Task: estimate the HSE06 result for Si on Hf's site near the interface of monoclinic HfO2(001) on amorphous SiO2 (1.3 Å into the monoclinic HfO2 from interface 1, at a site bonded to 7 O) (remark: one site in one model; a metastable level; involves a charge at which the stack's own anions bond to each other; this method missed its lab check).
Answer: (+2/+1) charge transition level above the VBM of monoclinic HfO2 1.45 eV, ε(+2/+1) below the conduction band minimum of monoclinic HfO2 4.23 eV, +2/+1 CTL referenced to the VBM of amorphous SiO2 2.00 eV and (+2/+1) charge transition level below the CBM of amorphous SiO2 5.48 eV